MgZrS2 [P63/mmc], (10-10) surface; r²SCAN; γ_surf 1.31 J/m2
aluminum arsenide(110) [P4₂/mnm, no. 136]; r²SCAN; γ_surf 0.78 J/m2